DFT results

Cu Σ11(332) grain boundary by r2SCAN => grain boundary energy 0.79 J/m2, excess volume per unit grain boundary area 0.243 angstrom, specific resistance 0.184 fΩ m²
Mo Σ11(332) grain boundary by r²SCAN (on a learned potential's structure, grain ang: 18, mesh ang: 45, relaxed ang: 10) => grain boundary energy 1.932 J/m2
(11-24) GB in Ru by r2SCAN => grain boundary energy 1.939 J/m2, excess volume per unit grain boundary area 0.342 angstrom, specific resistance 0.783 fΩ m²